Computed values

DFT-HSE06 predicts that Mg2Cd4STe5 (P3m1, #156) has a calculated lowest direct bandgap of 1.705 eV.